DFT results

defective α-AlF3(01-12) surface with one AlF3 added as an ad-unit, reaction Al* + N2H4(g) → Al(N2H4)* at the added Al atom (originally bonded to 5 F), A = 1.92 nm² per surface cell
functional: HSE06-D3(BJ)//r2SCAN+rVV10
remark: not checked against measurements; a state may be metastable
reaction energy for uptake of the ligand: -2.01 eV

a-GaF3, reaction Ga(NH3)* + NH3(g) → Ga(NH3)2* at a top Ga atom (originally bonded to 5 F), A = 1.39 nm² per surface cell
functional: RPBE//r2SCAN+rVV10
remark: not checked against measurements; one site of one small amorphous model
reaction energy for uptake of the ligand: -0.90 eV

bare a-Al2O3 slab, reaction Al* + CH3OH(g) → Al(OCH3)* + H* (on O) at a top Al atom (originally bonded to 3 O), A = 1.11 nm² per surface cell
functional: rev-vdW-DF2//r2SCAN+rVV10
remark: not checked against measurements; one patch of a glass that a learned potential made
reaction energy for uptake of the ligand: -2.21 eV

ZrO2(-111) (monoclinic phase, bare surface), reaction Zr(OiPr)* + iPrOH(g) → Zr(OiPr)2* + H* (on O) at a top Zr atom (originally bonded to 6 O), A = 1.33 nm² per surface cell
functional: HSE06-D3(BJ)//r2SCAN+rVV10
remark: not checked against measurements
reaction energy for uptake of the ligand: -1.65 eV

β-ZrF4(100), reaction Zr(N2H4)* + N2H4(g) → Zr(N2H4)2* at a top Zr atom (originally bonded to 6 F), 1.54 nm² cell
functional: HSE06-D3(BJ)//r2SCAN+rVV10
remark: not checked against measurements; a state may be metastable
reaction energy for uptake of the ligand: -1.07 eV